GGA-PBEsol gives CaZnN (P42/mmc) a bulk modulus of 79 GPa.
GGA-PBEsol gives RbAu3Si (R3m) a bulk modulus of 69 GPa.
SevenNet-0 (machine-learned potential) gives In5NP4 (R3m) a bulk modulus of 62 GPa.
PET-OMat-S (machine-learned potential) gives CsAgAu2Se2 (C2/m) a bulk modulus of 9 GPa.
GGA-PBEsol predicts that Zr2N2O (I4/mmm) has a bulk modulus of 157 GPa.
HSE gives TiSi3C4 (R3m) a bulk modulus of 214 GPa.
MACE-MPA-0 (machine-learned potential) gives Na2AgNbO4 (I-42m) a bulk modulus of 46 GPa.
PET-MAD-S 1.6 (machine-learned potential) predicts that TaNb2Mo (Immm) has a bulk modulus of 141 GPa.
GGA-PBEsol predicts that strontium zinc oxide (R-3m) has a bulk modulus of 65 GPa.
HSE gives Mg2CoZn2Cu (C2/m) a bulk modulus of 92 GPa.
GGA-PBEsol gives Na2CdPbS2Se2 (Fmm2) a bulk modulus of 31 GPa.
GGA-PBEsol gives BaNa2Mg (Fm-3m) a bulk modulus of 13 GPa.
HSE predicts that YScGa2N4 (P4/mmm) has a bulk modulus of 197 GPa.
GGA-PBEsol gives ordered MgSe0.75Te0.25 (R3m) a bulk modulus of 44 GPa.
MACE-MPA-0 (machine-learned potential) predicts that Ta3Ga (Pm-3n) has a bulk modulus of 109 GPa.
SevenNet-0 (machine-learned potential) gives NaCuHgHfSSe3 (P1) a bulk modulus of 37 GPa.
PET-OMAD-S (machine-learned potential) gives BaRh2AsP (I4mm) a bulk modulus of 83 GPa.
PET-OMat-S (machine-learned potential) predicts that TiPtSi (P-62m) has a bulk modulus of 183 GPa.
GGA-PBEsol predicts that bismuth oxyselenide (I4/mmm) has a bulk modulus of 87 GPa.
MACE-MPA-0 (machine-learned potential) predicts that BaRh2GeAs (I4mm) has a bulk modulus of 72 GPa.
rVV10 gives Bi4P2Se3 (P-3m1) a bulk modulus of 45 GPa.
GGA-PBEsol predicts that FrLi3S2 (P-3m1) has a bulk modulus of 8 GPa.
HSE gives SrTaPt (P4/nmm) a bulk modulus of 73 GPa.
MACE-MPA-0 (machine-learned potential) gives MoNiGa (I4mm) a bulk modulus of 178 GPa.